DFT results

r²SCAN gives Pb₃Ge₅ in Amm2 a maximum first-shell Pb–neighbour separation r_max of 2.892 Å.